Computed values

CaIrSn3(100) surface [I4mm, no. 107], 9.5 Å thick layer | DFT (LDA) | work function φ: 4.04 eV
KTaS5 [P21/c], neutral S interstitial, 56-atom cell, from the pure elements | DFT (LDA) (remark: doubtful: it includes the strain energy of another functional's geometry) | defect formation energy: 0.03 eV